Computed values

Crystal; Case; Functional; Remark; Thermochemical reaction threshold ΔE(0 K) [eV]
electron-impact dissociative attachment of PF2Cl gas forming PF2 and Cl⁻; -; PBE0-D3(BJ)//ωB97X-D3(BJ); not checked against measurements; 0.13
H-loss channel forming CH3CHBr⁻ in DEA to gaseous C2H5Br; parent molecule: bromoethane; CCSD(T)//ωB97X-D3(BJ); not checked against measurements; 3.42
gas-phase ion-pair dissociation e⁻ + YCl2I → YClI⁺ + Cl⁻ + e⁻; -; ωB97M-V//ωB97X-D3(BJ); not checked against measurements; 8.30
the gas-phase dissociative ionization e⁻ + CuCl(PH3) → CuCl + PH3⁺ + 2 e⁻; -; PBE0-D3(BJ)//ωB97X-D3(BJ); not checked against measurements; 11.49